Calculated properties

As6S4 (P-4m2, #115), (111) slab; r²SCAN+rVV10; E_surf: 0.1 J m-2